Simulation summary

Ti2ZrMoC4 [R3m], (11-20) facet, 4.7 Å film; r2SCAN+D3(BJ); surface energy: 3.78 J/m2
Ta2W3 [P4/mmm], (110) facet, 9.0 Å film; DFT-PBEsol; surface energy: 3.24 J/m2
Au4Ag3Sn2 [C2/m], (100) surface, 13.1 Å film; DFT-PBEsol; surface energy: 0.83 J/m2
B4PAs2Sb [Cm], (010) facet, 8.5 Å film; DFT-r2SCAN; surface energy: 1.45 J/m2
ordered MgSe0.8Te0.2 [I-4m2], (100) facet, 6.4 Å film; HSE12s (remark: doubtful: it includes the strain energy of another functional's geometry); surface energy: 0.48 J/m2
K2PbSnAs2 [P3m1], (11-20) surface, 8.4 Å film; DFT-HSE06; surface energy: 0.38 J/m2
YRh2Sn [I4/mmm], (100) facet, 4.5 Å film; DFT-HSE06 (remark: doubtful: it includes the strain energy of another functional's geometry); surface energy: 1.09 J/m2
CoPt [P4/nmm], (101) facet, 10.0 Å film; DFT-HSE06 (remark: doubtful: it includes the strain energy of another functional's geometry); surface energy: 1.39 J/m2
CaPdAs2 [Cmcm], (001) surface, 6.9 Å film; MS-B86bl (remark: doubtful: it includes the strain energy of another functional's geometry); surface energy: 0.54 J/m2
NbWB [Cmcm], (100) facet, 8.1 Å film; DFT-PBEsol; surface energy: 4.24 J/m2
ZrNbNiP [P21/m], (010) surface, 8.9 Å film; TM (remark: doubtful: it includes the strain energy of another functional's geometry); surface energy: 2.67 J/m2
Ti3TaW4 [Cmm2], (100) facet, 4.7 Å film; optB88-vdW (remark: doubtful: it includes the strain energy of another functional's geometry); surface energy: 2.89 J/m2
K2NaZnF6 [Fm-3m], (110) facet, 5.9 Å film; DFT (LDA); surface energy: 0.56 J/m2
ordered In0.5Ga0.5As [P-4m2], (100) facet, 14.5 Å film; r2SCAN+D3(BJ)-ATM; surface energy: 0.72 J/m2
Mn2Fe2Co [R3m], (11-20) facet, 4.8 Å film; MEAM (force field); surface energy: 1.93 J/m2
Ti2WCu4Al [P21/m], (010) facet, 8.4 Å film; AM05 (remark: doubtful: it includes the strain energy of another functional's geometry); surface energy: 2.33 J/m2
HfPd2In [P4/mmm], (110) facet, 9.5 Å film; DFT-HSE06 (remark: doubtful: it includes the strain energy of another functional's geometry); surface energy: 1.21 J/m2
SrAu2Cu [R-3m], (10-10) facet, 7.7 Å film; PBEsol+D3(BJ) (remark: doubtful: it includes the strain energy of another functional's geometry); surface energy: 1.42 J/m2
TaCo4Al3 [I4/mmm], (100) surface, 10.2 Å film; EAM (force field); surface energy: 1.48 J/m2
Li2S [P63/mmc], (11-20) surface, 3.9 Å film; DFT (LDA) (remark: doubtful: it includes the strain energy of another functional's geometry); surface energy: 0.49 J/m2
Ru3Co [P63/mmc], (0001) facet, 8.3 Å film; DFT-r2SCAN; surface energy: 2.73 J/m2
MnFe2Ni3 [C2/m], (100) facet, 11.1 Å film; DFT (LDA) (remark: doubtful: it includes the strain energy of another functional's geometry); surface energy: 3.04 J/m2
TiBi2 [Fddd], (100) facet, 8.6 Å film; PET-MAD-S 1.6 (machine-learned potential); surface energy: 0.75 J/m2
Ag3InGa3 [P63/mmc], (0001) surface, 7.1 Å film; SG4 (remark: doubtful: it includes the strain energy of another functional's geometry); surface energy: 0.63 J/m2